Calculated properties

According to HISS, the Cd-Cd pair (Cd_{Ga}–Cd_{Ga}) in hexagonal gallium nitride (M_tot = 1 μ_B at q = -1, M_tot = 0 μ_B at q = -2) (remark: the pair isn't bound at some charges; such values missed their lab check) has a classical (Franck-Condon) emission energy for radiative electron capture at charge -1 of 1.86 eV, a vertical photoionisation energy for electron release from charge state -2 of 2.91 eV, a vertical optical emission energy, defect to valence band, charge -2 before capture of 1.15 eV and a vertical photoionisation energy for hole release from charge state -1 of 2.20 eV.
At the hybrid DFT (HSE06) level, a vacancy of Al in theta-Al2O3 (space group C2/m) (on the Al site with 4 O neighbours at a mean 1.77 Å, net spin 2 μB at charge -1 and 1 μB at charge -2, in a metastable form at charge -1) (remark: such energies were too low in their lab check) shows a classical (Franck-Condon) emission energy for radiative electron capture at charge -1 of 3.49 eV, a vertical photoionisation energy for electron release from charge state -2 of 6.15 eV, a vertical optical emission energy, defect to valence band, charge -2 before capture of 0.43 eV and a vertical photoionisation energy for hole release from charge state -1 of 3.09 eV.
According to DD-r²SCAN, the La-C pair (La_{Hf}–C_{O}) in monoclinic hafnia (O site in a shell of 3 Hf, mean radius 2.08 Å, charge states +2 and +1 with net moments of 1 μB and 2 μB respectively, the +1 state being metastable) (remark: it has rearranged away from the named sites; one charge is never the lowest (negative U); such values missed their lab check) has a classical (Franck-Condon) emission energy for radiative electron capture at charge +2 of 1.06 eV and a vertical photoionisation energy for electron release from charge state +1 of 3.24 eV.
At the hybrid DFT (HSE06) level, the H-Ti pair (Hᵢ–Ti_{Si}) in 4H-silicon carbide (cubic-like Si lattice site (k), N↑ − N↓ = 1 at charge 0 and 0 at charge -1 (moments in μB), local-minimum but not lowest-energy structure at charge 0) (remark: one charge is never the lowest (negative U); such energies were too low in their lab check) shows a classical (Franck-Condon) emission energy for radiative electron capture at charge 0 of 1.91 eV, a vertical photoionisation energy for electron release from charge state -1 of 2.78 eV, a vertical optical emission energy, defect to valence band, charge -1 before capture of 0.36 eV and a vertical photoionisation energy for hole release from charge state 0 of 1.23 eV.
According to hybrid DFT (HSE06), a C substitutional on La (C_{La}) in A-type lanthana (spin magnetic moments of 1 and 2 μB in charge states -2 and -3, respectively, metastable in charge state -2) (remark: one charge is never the lowest (negative U); the same atoms are lower as another defect; such energies were too low in their lab check) has a classical (Franck-Condon) emission energy for radiative electron capture at charge -2 of 0.53 eV and a vertical photoionisation energy for electron release from charge state -3 of 3.05 eV.
According to DD-r²SCAN, an Ir substitutional on In (Ir_{In}) in cubic indium(III) oxide (In site with O coordination number 6 and average bond distance 2.18 Å, supercell moment 1 μB for charge +1, 0 μB for charge 0) (remark: the host also self-traps holes; such values missed their lab check) has a vertical optical emission energy, defect to valence band, charge 0 before capture of 1.86 eV and a vertical photoionisation energy for hole release from charge state +1 of 3.36 eV.
According to DFT (r2SCAN), substitutional W (W_{C}) in cubic diamond (carbon) (M_tot = 0 μ_B at q = +2, M_tot = 1 μ_B at q = +1) (remark: one charge would lose its carrier to a band; such energies were too low in their lab check) has a classical (Franck-Condon) emission energy for radiative electron capture at charge +2 of 3.51 eV and a vertical photoionisation energy for hole release from charge state +2 of 0.85 eV.
According to hybrid DFT (HSE06), the Ni-In pair (Niᵢ–In_{Si}) in diamond cubic silicon (space group Fd3̄m) (M_tot = 0 μ_B at q = +1, M_tot = 1 μ_B at q = 0) (remark: such energies were too low in their lab check) has a classical (Franck-Condon) emission energy for radiative electron capture at charge +1 of 0.92 eV, a vertical photoionisation energy for electron release from charge state 0 of 1.14 eV and a vertical photoionisation energy for hole release from charge state +1 of 0.22 eV.